First-principles data

DFT (r2SCAN) predicts that ordered Ba0.2Ca0.8Zn (space group No. 123) has a mean Bader charge on barium atoms of 0.99 e, a mean Bader charge on calcium atoms of 1.29 e and a mean Bader charge on zinc atoms of -1.23 e.

r2SCAN+rVV10 gives C4H10N4O2 (space group No. 2) a mean Bader charge on carbon atoms of 1.19 e, a mean Bader charge on hydrogen atoms of 0.31 e, a mean Bader charge on oxygen atoms of -1.30 e and a mean Bader charge on nitrogen atoms of -1.31 e.